Calculated properties

Within r2SCAN, Sc4PtGeO in Cmcm is found to have an imaginary part of the interband dielectric function at 0.5 eV of 23, an imaginary part of the interband dielectric function at 0.75 eV of 38, an imaginary part of the interband dielectric function at 1 eV of 29, an imaginary part of the interband dielectric function at 1.25 eV of 22, an imaginary part of the interband dielectric function at 1.5 eV of 16 and an imaginary part of the interband dielectric function at 2 eV of 17.